Calculated properties

Q: What does r²SCAN give for Cu2ZnGeSe4 (space group Pmn21) (remark: doubtful: the gap is so narrow that the bands may be inverted)?
A: The direction-averaged hole mass m_h (harmonic mean) is 0.144 m0.